Simulation summary

Cu2CdSnSeS3 in P1 by DFT-r2SCAN → formation energy from the elements -0.51 eV atom⁻¹